Simulation summary

β-Si3N4 (space group P63/m), C on Si's site next to C on Si's site, charge -4, C1 but nearly Cs symmetry; DFT (r2SCAN) (remark: the structure may be metastable in r2SCAN; further local modes may be missing); bond length C-N (the shortest at the defect) 1.189 Å; bond length C-C (at the defect) 1.306 Å; net spin moment 0 μB
monoclinic HfO2 (space group P21/c), C on O's site next to N on O's site, charge +3, at a 3-fold site of O, C1 symmetry; RPBE at r2SCAN's lattice; bond length C-N (at the defect) 1.191 Å
bare (100)-oriented silicon surface with asymmetric dimers in a primitive (2×2) pattern, C atom (bonded to N and 2 C; one of 2 alike) of intact adsorbed benzotriazole, adsorbed at an areal density of 0.85/nm²; r2SCAN+rVV10; bond length C-N 1.36 Å; shortest bond length C-C 1.38 Å; longest bond length C-C 1.48 Å; height above the adsorbate-free surface's top heavy atom 1.8 Å
bare NiSi(010), in the setting Pnma, whose b is the shortest axis, C atom (bonded to N and 2 C) of intact adsorbed aniline, coverage 0.89 per nm²; r2SCAN+rVV10 (remark: the thin slab distorts; the surface is metastable, as it has a lower form); bond length C-N 1.33 Å; shortest bond length C-C 1.44 Å; longest bond length C-C 1.46 Å; height above the adsorbate-free surface's top heavy atom 2.1 Å
dehydrated a-SiO$_{2}$ (strained, exposed Si sites, 1.4 free OH nm⁻²), C atom (bonded to 2 N, and to Si of the surface) of intact adsorbed 1,3-dimethylimidazol-2-ylidene, adsorbed at an areal density of 0.69/nm²; r2SCAN+rVV10 (remark: one small patch, and a learned potential made the glass; the surface is metastable, as it has a lower form); bond length C-N 1.35 Å; bond length C-Si (to the surface) 1.91 Å; height above the adsorbate-free surface's top heavy atom 0.3 Å
GaN(10$\bar{1}$0) slab with each top Ga terminated by a single NH$_{2}$ and each top N by a single H, C atom (in C6H6N; bonded to N and 2 C) of the adsorbed product of the step NH2* + aniline → NHPh* + NH3, adsorbed at an areal density of 1.01/nm²; r2SCAN+rVV10 (remark: the product may have lower forms); bond length C-N 1.39 Å; shortest bond length C-C 1.40 Å; longest bond length C-C 1.41 Å; height above the adsorbate-free surface's top heavy atom 1.2 Å